Task: estimate the DFT-r2SCAN result for ThRu2P2 (Pnma).
Answer: volume 16.4 Å³ per atom

Task: estimate the Boltzmann equation in r2SCAN result for Zn3GaO3N (P3m1) (temperature: 300).
Answer: mean lattice thermal conductivity in r2SCAN at 300 K 43.2 W/(m K), lattice thermal conductivity in its worst direction at 300 K by the Boltzmann equation in r2SCAN 33.75 W/(m K), ratio of the best direction's lattice thermal conductivity to the worst's at 300 K by the Boltzmann equation in r2SCAN 1.42, mean width of the phonons, as a share of their frequency, at 300 K by the Boltzmann equation in r2SCAN 0.76 % and share of the lattice thermal conductivity that is tunnelling between modes at 300 K by the Boltzmann equation in r2SCAN 0.34 %